Compound & Space group & System & Theory & Remark & Highest phonon wavenumber at q = 0 (without LO–TO splitting) [1/cm] \\
\hline
La$_3$RuAl & Fmmm & - & PET-OMat-S (machine-learned potential) & without LO-TO splitting & 333 \\
V$_4$Ru$_3$Co & P4/mmm & - & SevenNet-0 (machine-learned potential) & without LO-TO splitting & 260 \\
Mg$_5$CrNi$_2$O$_8$ & P4/mmm & - & GGA-PBEsol & without LO-TO splitting & 551 \\
Ta$_3$W$_2$CN$_4$ & P3m1 & - & PET-OMat-S (machine-learned potential) & without LO-TO splitting & 704 \\
HfGeO4 & Cmmm & - & GGA-PBEsol & without LO-TO splitting & 800 \\
YRu$_2$Hg$_3$ & P6/mmm & - & PET-OMat-S (machine-learned potential) & without LO-TO splitting & 218 \\
Sc$_2$Bi$_4$O$_9$ & C2/m & - & MACE-MPA-0 (machine-learned potential) & without LO-TO splitting & 603 \\
Fe$_3$PtPdNi$_7$ & Pmmm & - & SevenNet-l3i5 (machine-learned potential) & without LO-TO splitting & 291 \\
C$_6$Cl$_2$N$_2$S$_4$ & P2$_1$/c & at 4 GPa & rVV10 & without LO-TO splitting & 1534 \\
AlNbCN & C2/m & - & MACE-MPA-0 (machine-learned potential) & without LO-TO splitting & 589 \\
Fr$_3$CuAg$_2$Bi$_2$ & C2/m & - & PET-MAD-S 1.6 (machine-learned potential) & without LO-TO splitting & 211 \\
LiH$_3$NCl & P2$_1$ & - & rev-vdW-DF2 & without LO-TO splitting & 3427 \\
Zr$_2$Cu$_2$GeSiSb$_2$ & P-4m2 & - & PET-OMat-S (machine-learned potential) & without LO-TO splitting & 278 \\
Ti$_3$TaCN & Amm2 & - & MACE-MPA-0 (machine-learned potential) & without LO-TO splitting & 607 \\
NaNbSe$_2$ & P-6m2 & - & GGA-PBEsol & without LO-TO splitting & 314 \\
LiZrPdIn & P4/nmm & - & GGA-PBEsol & without LO-TO splitting & 359 \\